Simulation summary

Task: estimate the r2SCAN result for CaMgZnGa2 (I-4m2).
Answer: plasma frequency 5.48 eV, rms Fermi velocity 7.26 ×10⁵ m/s, resistivity times mean free path 13.0 ×10⁻¹⁶ Ω m², lowest plasma frequency 5.44 eV, highest plasma frequency 5.50 eV and resistivity times mean free path along best axis 12.4 ×10⁻¹⁶ Ω m²

Task: estimate the r2SCAN result for CeNiBiH2 (P63/mmc).
Answer: quadrupole coupling size (Bi) 220 MHz, highest NQR line (Bi) 36.7 MHz, field gradient Vzz (H) 0.62 ×10²¹ V/m², field gradient's asymmetry (H) 0.00, quadrupole coupling size (H) 0.043 MHz and highest NQR line (H) 0.032 MHz

Task: estimate the r²SCAN+U+rVV10 result for LiTlFe2I8 (C2/m).
Answer: largest spin moment within a sphere 3.82 μB

Q: What does r²SCAN+rVV10 give for C20H10Cl2N2O2 (P-1)?
A: The elastic constant (C24) is 6.3 GPa, the elastic constant (C25) is -3.3 GPa, the elastic constant (C26) is -19.9 GPa, the elastic constant (C34) is 9.6 GPa, the elastic constant (C35) is 0.5 GPa and the elastic constant (C36) is -3.4 GPa.

Task: estimate the r2SCAN result for La2RhGa7 (P-4m2).
Answer: electrons per atom (filled shells, Ga 4s) 1.0, band centre from the Fermi level (filled shells, Ga 4s) -6.98 eV, electrons per atom (filled shells, Ga 4p) 2.1 and band centre from the Fermi level (filled shells, Ga 4p) -3.52 eV

Q: What does r²SCAN+rVV10 shifted to the HSE06 gap give for RbAgGa2Br8 (P-3)?
A: The refractive index at long wavelengths is 1.88, the electronic permittivity is 3.52, the refractive index at 589 nm is 1.92, the birefringence at long wavelengths is 0.011, the birefringence at 589 nm is 0.013 and the Abbe number is 26.

Task: estimate the r²SCAN+rVV10 result for PdBi4 (P4/nbm).
Answer: colour CIELAB (L*) 85, colour CIELAB (a*) -1, colour CIELAB (b*) 3 and colour CIELAB (C*) 3

Task: estimate the HSE06 result for Sr2CuAsP (Pmmn).
Answer: calculated band gap 0.00 eV

Q: What does r²SCAN+rVV10 give for Y4GeTe2S (P2/m)?
A: The electrons per atom (filled shells, Y 4d) is 2.1, the band centre from the Fermi level (filled shells, Y 4d) is -3.26 eV, the electrons per atom (filled shells, Ge 4s) is 1.3, the band centre from the Fermi level (filled shells, Ge 4s) is -8.60 eV, the electrons per atom (filled shells, Ge 4p) is 3.3 and the band centre from the Fermi level (filled shells, Ge 4p) is -2.12 eV.

Q: What does r2SCAN give for Ca2LaScS4 (P2/m)?
A: The quadrupole coupling size (Sc) is 2.15 MHz and the highest NQR line (Sc) is 0.447 MHz.

Q: What does r2SCAN give for TaMoCo6 (P-6m2)?
A: The resistivity times mean free path along worst axis is 21.3 ×10⁻¹⁶ Ω m².

Task: estimate the r2SCAN result for Sc2RhAl (P4/mmm).
Answer: volume 17.9 Å³/atom